{"formula": "atomic hydrogen on the Si-terminated (011) surface of PtSi (lattice axes b < a < c), precovered with 2.5 H atoms per nm²", "case": "1.58 nm² cell", "xc": "rev-vdW-DF2", "shortest bond from adsorbate H to surface Si [Å]": 1.49}
{"formula": "H adatom on CH₂CHCH₂-precovered, Si-terminated NiSi₂(111) (5.2 CH₂CHCH₂ per nm²)", "case": "1.15 nm² cell", "xc": "rev-vdW-DF2", "remark": "the surface itself rearranges; the layer has a lower arrangement that the search missed; the search may have missed a lower arrangement of the layer", "shortest bond from adsorbate H to surface Si [Å]": 1.52}
{"formula": "atomic H coadsorbed with a pre-existing I adlayer (5.2 atoms nm⁻²) on Si-terminated NbSi₂(10-12)", "case": "1.53 nm² cell", "xc": "rev-vdW-DF2", "shortest bond from adsorbate H to surface Si [Å]": 1.51}